[DFT (r2SCAN)] intermetallic Y₃RhIr₂In₃ [P6̄2m]: electrons per atom (filled shells, In 5s) = 1.1, band centre from the Fermi level (filled shells, In 5s) = -6.09 eV, electrons per atom (filled shells, In 5p) = 2.1, band centre from the Fermi level (filled shells, In 5p) = -2.81 eV
[DFT (r2SCAN)] intermetallic Zn₅GaAl₆ [C2/m]: electrons per atom (filled shells, Al 3p) = 2.5, band centre from the Fermi level (filled shells, Al 3p) = -4.65 eV
[DFT (r2SCAN)] intermetallic Pt₃Ag₅ [C2/m]: electrons per atom (filled shells, Pt 5d) = 9.1, band centre from the Fermi level (filled shells, Pt 5d) = -2.89 eV, electrons per atom (filled shells, Ag 4d) = 9.9, band centre from the Fermi level (filled shells, Ag 4d) = -4.65 eV
[r2SCAN+rVV10] lanthanum iridium bromide (LaIrBr) [P3̄m1]: electrons per atom (filled shells, La 5d) = 1.8, band centre from the Fermi level (filled shells, La 5d) = -3.36 eV, electrons per atom (filled shells, La 4f) = 0.2, band centre from the Fermi level (filled shells, La 4f) = -2.32 eV, electrons per atom (filled shells, Ir 5d) = 8.0, band centre from the Fermi level (filled shells, Ir 5d) = -2.84 eV
[DFT (r2SCAN)] nickel ruthenium germanide (NiRuGe) [Cm]: electrons per atom (filled shells, Ni 3d) = 8.9, band centre from the Fermi level (filled shells, Ni 3d) = -1.99 eV, electrons per atom (filled shells, Ru 4d) = 7.5, band centre from the Fermi level (filled shells, Ru 4d) = -2.70 eV, electrons per atom (filled shells, Ge 4s) = 1.3, band centre from the Fermi level (filled shells, Ge 4s) = -9.85 eV
[DFT (r2SCAN)] tantalum niobium germanide (TaNb₂Ge) [I4̄]: electrons per atom (filled shells, Ta 5d) = 3.9, band centre from the Fermi level (filled shells, Ta 5d) = -2.06 eV, electrons per atom (filled shells, Nb 4d) = 4.3, band centre from the Fermi level (filled shells, Nb 4d) = -2.05 eV, electrons per atom (filled shells, Ge 4s) = 1.2, band centre from the Fermi level (filled shells, Ge 4s) = -9.60 eV
[DFT (r2SCAN)] TiNb2S4 [C2/m]: electrons per atom (filled shells, Ti 3d) = 2.7, band centre from the Fermi level (filled shells, Ti 3d) = -2.61 eV, electrons per atom (filled shells, Nb 4d) = 4.2, band centre from the Fermi level (filled shells, Nb 4d) = -3.06 eV, electrons per atom (filled shells, S 3p) = 4.5, band centre from the Fermi level (filled shells, S 3p) = -4.38 eV
[DFT (r2SCAN)] CmBO₃ [Pnma]: electrons per atom (filled shells, Cm 6d) = 1.1, band centre from the valence band top (filled shells, Cm 6d) = -4.05 eV, electrons per atom (filled shells, Cm 5f) = 7.1, band centre from the valence band top (filled shells, Cm 5f) = -1.38 eV, electrons per atom (filled shells, B 2p) = 1.0, band centre from the valence band top (filled shells, B 2p) = -5.38 eV
[DFT (r2SCAN)] intermetallic Pd₇In₅ [C2/m]: electrons per atom (filled shells, Pd 4d) = 9.4, band centre from the Fermi level (filled shells, Pd 4d) = -3.01 eV, electrons per atom (filled shells, In 5s) = 1.1, band centre from the Fermi level (filled shells, In 5s) = -6.22 eV, electrons per atom (filled shells, In 5p) = 2.0, band centre from the Fermi level (filled shells, In 5p) = -3.51 eV
[DFT (r2SCAN)] Bi6NbO12 [R-3]: electrons per atom (filled shells, O 2p) = 5.0, band centre from the Fermi level (filled shells, O 2p) = -2.43 eV
[DFT (r2SCAN)] intermetallic La₂AuGa₃ [Fmmm]: electrons per atom (filled shells, La 5d) = 2.0, band centre from the Fermi level (filled shells, La 5d) = -2.09 eV, electrons per atom (filled shells, La 4f) = 0.1, band centre from the Fermi level (filled shells, La 4f) = -1.55 eV, electrons per atom (filled shells, Au 5d) = 9.5, band centre from the Fermi level (filled shells, Au 5d) = -4.94 eV
[r2SCAN+U] magnesium indium molybdenum fluoride (MgInMoF₆) [P3̄1c]: electrons per atom (filled shells, F 2p) = 5.7, band centre from the valence band top (filled shells, F 2p) = -4.71 eV
[DFT (r2SCAN)] kesterite copper zinc tin selenide [I4̄]: electrons per atom (filled shells, Cu 3d) = 9.8, band centre from the valence band top (filled shells, Cu 3d) = -1.92 eV, electrons per atom (filled shells, Zn 3d) = 10, band centre from the valence band top (filled shells, Zn 3d) = -7.39 eV, electrons per atom (filled shells, Sn 5s) = 1.3, band centre from the valence band top (filled shells, Sn 5s) = -8.58 eV
[DFT (r2SCAN)] V4GaC2 [Cmcm]: electrons per atom (filled shells, C 2p) = 3.3, band centre from the Fermi level (filled shells, C 2p) = -4.43 eV
[DFT (r2SCAN)] La2PdGa8 [P4/mmm]: electrons per atom (filled shells, Ga 4s) = 1.2, band centre from the Fermi level (filled shells, Ga 4s) = -5.97 eV, electrons per atom (filled shells, Ga 4p) = 1.8, band centre from the Fermi level (filled shells, Ga 4p) = -3.13 eV
[r2SCAN+rVV10] C11H14ClNO3S [P-1]: electrons per atom (filled shells, N 2p) = 4.1, band centre from the valence band top (filled shells, N 2p) = -5.37 eV, electrons per atom (filled shells, S 3p) = 1.6, band centre from the valence band top (filled shells, S 3p) = -7.25 eV, electrons per atom (filled shells, Cl 3p) = 5.1, band centre from the valence band top (filled shells, Cl 3p) = -2.70 eV
[DFT (r2SCAN)] BiZnO₂F [P4mm]: electrons per atom (filled shells, O 2p) = 5.1, band centre from the valence band top (filled shells, O 2p) = -3.31 eV, electrons per atom (filled shells, F 2p) = 5.7, band centre from the valence band top (filled shells, F 2p) = -4.25 eV
[r2SCAN+rVV10] C₁₄H₁₈Cl₂N₂O₂ [P1̄]: electrons per atom (filled shells, C 2p) = 2.7, band centre from the valence band top (filled shells, C 2p) = -5.26 eV, electrons per atom (filled shells, H 1s) = 0.7, band centre from the valence band top (filled shells, H 1s) = -5.81 eV, electrons per atom (filled shells, O 2p) = 4.7, band centre from the valence band top (filled shells, O 2p) = -3.38 eV
[DFT (r2SCAN)] ScNi2Ge2 [P4/nmm]: electrons per atom (filled shells, Sc 3d) = 1.8, band centre from the Fermi level (filled shells, Sc 3d) = -2.14 eV, electrons per atom (filled shells, Ni 3d) = 8.9, band centre from the Fermi level (filled shells, Ni 3d) = -2.32 eV, electrons per atom (filled shells, Ge 4s) = 1.4, band centre from the Fermi level (filled shells, Ge 4s) = -9.45 eV
[DFT (r2SCAN)] sodium mercury rhodium fluoride (NaHgRhF₆) [P3̄1c]: electrons per atom (filled shells, Hg 5d) = 9.9, band centre from the valence band top (filled shells, Hg 5d) = -5.24 eV, electrons per atom (filled shells, Rh 4d) = 7.0, band centre from the valence band top (filled shells, Rh 4d) = -1.76 eV, electrons per atom (filled shells, F 2p) = 5.6, band centre from the valence band top (filled shells, F 2p) = -4.20 eV
[DFT (r2SCAN)] K3Cd2PdF9 [P-3m1]: electrons per atom (filled shells, K 3p) = 6.0, band centre from the valence band top (filled shells, K 3p) = -12.57 eV, electrons per atom (filled shells, Cd 4d) = 9.9, band centre from the valence band top (filled shells, Cd 4d) = -6.55 eV, electrons per atom (filled shells, Pd 4d) = 8.3, band centre from the valence band top (filled shells, Pd 4d) = -1.78 eV
[DFT (r2SCAN)] intermetallic Co₃GaAl₂ [P4/mmm]: electrons per atom (filled shells, Co 3d) = 8.0, band centre from the Fermi level (filled shells, Co 3d) = -2.10 eV, electrons per atom (filled shells, Ga 4s) = 1.0, band centre from the Fermi level (filled shells, Ga 4s) = -7.98 eV, electrons per atom (filled shells, Ga 4p) = 2.4, band centre from the Fermi level (filled shells, Ga 4p) = -4.75 eV
[r2SCAN+rVV10] C₁₈H₄F₁₀N₂O [P1]: electrons per atom (filled shells, N 2p) = 3.4, band centre from the valence band top (filled shells, N 2p) = -3.72 eV, electrons per atom (filled shells, F 2p) = 5.2, band centre from the valence band top (filled shells, F 2p) = -6.65 eV
[r2SCAN+rVV10] phenanthrene (C₁₄H₁₀): electrons per atom (filled shells, C 2p) = 3.1, band centre from the valence band top (filled shells, C 2p) = -5.35 eV, electrons per atom (filled shells, H 1s) = 0.7, band centre from the valence band top (filled shells, H 1s) = -6.01 eV